Simulation summary

Crystal; Symmetry; Functional; Remark; Electron effective mass [m0]
rubidium hexafluorozirconate (Rb2ZrF6); No. 225; DFT-r2SCAN; doubtful: two programs disagree under PBEsol; 7.57